Within PET-OMAD-S (machine-learned potential), Li12As2BiP [Imm2, no. 44] (-3.6% uniaxial strain along [010]) is found to have an energy relative to the unstrained cell of 6.491 meV/atom and a uniaxial stress, positive in tension of -3.666 GPa.